First-principles data

| Compound | Case | Method | Remark | Log10 of the equilibrium fractional coverage by the intact molecule, ignoring reactions (250 °C) |
|---|---|---|---|---|
| methylated amorphous SiO₂ with 2.8 Si-CH₃/nm² and 1.4 OH/nm² (model of SiOCH) | H2O adsorbed on a full inhibitor layer of bis(dimethylamino)dimethylsilane (bound by SiMe2(NMe2)2 + H* → SiC4H12N* + C2H7N; 0.7 per nm²), in-plane cell area 1.45 nm², pressure of the gas 10 Pa | transition-state theory on optB88-vdW//r2SCAN+rVV10 | r2SCAN+rVV10 missed its lab check on layers' densities and losses; one patch of a glass that a learned potential made; the slab may have a lower form | -7.7 |